First-principles data

Calculations on the reaction O-SiCl3* + NH3 → O-SiCl2(NH2)* + HCl (co-reactant's ligand exchange; following O-H* + SiCl4 → O-SiCl3* + HCl; the grafted Si is bonded to one O of the surface) on hydroxylated (101) surface of α-cristobalite SiO2, 4.9 OH nm⁻², all single silanols (lateral cell area of 1.63 nm²) with transition-state theory on ωB97M-V//r2SCAN+rVV10 (remark: r2SCAN+rVV10 missed its lab check on barriers; the products lie above the transition state) yield a log10 of the reaction rate per free site in s⁻¹ from the gas at 1 Torr and 100 °C of 3.8, a log10 of the reaction rate per free site in s⁻¹ from the gas at 1 Torr and 200 °C of 3.6, a log10 of the reaction rate per free site in s⁻¹ from the gas at 1 Torr and 300 °C of 3.5, a log10 of the reaction rate per free site in s⁻¹ from the gas at 1 Torr and 400 °C of 3.5, a log10 of the rate constant in s⁻¹ from the adsorbed state at 100 °C of 6.0 and a log10 of the rate constant in s⁻¹ from the adsorbed state at 200 °C of 7.5. With transition-state theory on HSE06-D3(BJ)//r2SCAN+rVV10 with a ωB97M-V cluster correction, we obtain for the reaction SiH3Cl(g) → SiH3* + Cl* (dissociative adsorption) at the two atoms of one dimer (bare Ge and bare Ge) on hydrogen-passivated (2×1) reconstruction of the germanium (001) surface, outside the reaction site (lateral cell area of 2.56 nm²) (remark: r2SCAN+rVV10 missed its lab check on barriers) a log10 of the reaction rate per free site in s⁻¹ from the gas at 1 Torr and 300 °C of 1.0, a log10 of the reaction rate per free site in s⁻¹ from the gas at 1 Torr and 400 °C of 1.2, a log10 of the reaction rate per free site in s⁻¹ from the gas at 1 Torr and 500 °C of 1.3, a log10 of the rate constant in s⁻¹ from the adsorbed state at 300 °C of 7.3, a log10 of the rate constant in s⁻¹ from the adsorbed state at 400 °C of 7.9 and a log10 of the rate constant in s⁻¹ from the adsorbed state at 500 °C of 8.4. With transition-state theory on RPBE//r2SCAN+rVV10, we obtain for the reaction AsH3(g) + CH3* → AsH2* + CH4(g) (exchange with a surface group; the molecule's H atom bonds to the surface group's C atom, and the rest of the molecule stays on the surface) at a surface In atom on otherwise clean mixed-dimer InP(001)-(2×4) surface (co-adsorbed H on an adjacent P, slab supercell with 2.77 nm² surface area per side) (remark: not checked against measurements) a log10 of the reaction rate per free site in s⁻¹ from the gas at 1 Torr and 400 °C of -10.4, a log10 of the reaction rate per free site in s⁻¹ from the gas at 1 Torr and 550 °C of -8.1 and a log10 of the reaction rate per free site in s⁻¹ from the gas at 1 Torr and 700 °C of -6.5. Calculations on the reaction SiH2Cl2(g) → SiH2Cl* + Cl* (dissociative adsorption; the two halves go to the two atoms of one dimer) at whichever two nearby dimer atoms give the lowest path (bare Si and bare Si) on clean Si(001)-(2×1) surface, εxx = εyy = −3.0% (lateral cell area of 2.22 nm²) with transition-state theory on r2SCAN+rVV10 (remark: this method missed its lab check on barriers) yield a log10 of the reaction rate per free site in s⁻¹ from the gas at 1 Torr and 400 °C of 3.0, a log10 of the reaction rate per free site in s⁻¹ from the gas at 1 Torr and 600 °C of 2.6, a log10 of the reaction rate per free site in s⁻¹ from the gas at 1 Torr and 800 °C of 2.4, a log10 of the reaction rate per free site in s⁻¹ from the gas at 1 Torr and 1000 °C of 2.3, a log10 of the rate constant in s⁻¹ from the adsorbed state at 400 °C of 11.1 and a log10 of the rate constant in s⁻¹ from the adsorbed state at 600 °C of 11.3.